First-principles data

[HISS] Hf5C4N (C2/m), (100) surface, 4.7 Å film: density of states within about 0.2 eV of the Fermi energy = 0.549 states/eV per atom
[r2SCAN] (100)-oriented YCo2BGe surface (I4mm, No. 107), 3.7 Å thick layer (remark: doubtful): density of states within about 0.2 eV of the Fermi energy = 0.797 states/eV per atom
[PBEsol] Nb2C, (010) film, t ≈ 8 Å, outermost Nb atoms replaced with Ti: density of states within about 0.2 eV of the Fermi energy = 0.741 states/eV per atom
[MS-B86bl] (101)-oriented Sr4SnP surface (P4/mmm, No. 123), 8.7 Å thick layer: density of states within about 0.2 eV of the Fermi energy = 0.462 states/eV per atom
[LDA] SnTe2 (R-3m), sheet, 1 layer: density of states within about 0.2 eV of the Fermi energy = 0.587 states/eV per atom
[r2SCAN] (110)-oriented Sc2Cu2Sn surface (Cmmm, No. 65), 7.9 Å thick layer: density of states within about 0.2 eV of the Fermi energy = 0.734 states/eV per atom
[optB86b-vdW] MgNbCo2, (110) film, about 9 Å thick, with Ir for the outermost Co: density of states within about 0.2 eV of the Fermi energy = 0.609 states/eV per atom
[PBEsol] (10-10)-oriented MgScGa surface (P63/mmc, No. 194), 16.4 Å thick layer: density of states within about 0.2 eV of the Fermi energy = 0.679 states/eV per atom
[r2SCAN] Ni2In3 (P-3m1), (11-20) surface, 8.7 Å film: density of states within about 0.2 eV of the Fermi energy = 0.454 states/eV per atom
[HSE06] Sc6PtSe2 (P-62m, No. 189): density of states within about 0.2 eV of the Fermi energy = 0.802 states/eV per atom
[r2SCAN] RuCo2Al3 (P4/mmm, No. 123): density of states within about 0.2 eV of the Fermi energy = 0.327 states/eV per atom
[MS-B86bl] (110)-oriented CaLa surface (P4/nmm, No. 129), 7.9 Å thick layer: density of states within about 0.2 eV of the Fermi energy = 1.459 states/eV per atom
[v2-sregTM] Ir: density of states within about 0.2 eV of the Fermi energy = 0.922 states/eV per atom, average Fermi velocity = 7.791 10⁵ m/s
[r2SCAN] V2CGe (P63/mmc), (11-20) surface, 4.5 Å film: density of states within about 0.2 eV of the Fermi energy = 0.570 states/eV per atom
[HSE06] SrCuGe (I41md, No. 109): density of states within about 0.2 eV of the Fermi energy = 0.362 states/eV per atom
[PBEsol] (10-10)-oriented Ti2Mn3Si surface (P63/mmc, No. 194), 8.2 Å thick layer: density of states within about 0.2 eV of the Fermi energy = 1.122 states/eV per atom, spin polarization near the Fermi level = 8.73 %, max. atomic spin moment ms = 3.151 μ_B